{"compound": "three-coordinated Si dangling-bond site (all three neighbours O) near the interface of SiO2 on a Si(001) substrate, interface model 2", "system": "2.6 Å into the amorphous SiO2 from interface 1, total charge 0, reaction: Si-H + H′2 → Si-H′ + HH′", "method": "HSE06", "remark": "one path at one site in one model; this method missed its lab check", "reactant-state energy measured from the neutral passivated site and a gas-phase H2 molecule at infinite separation [eV]": 0.01, "ΔETS relative to a lone neutral passivated DB and H2 gas [eV]": 2.80, "E_final − [E(isolated neutral passivated site) + E(H2, gas)] [eV]": 0.06}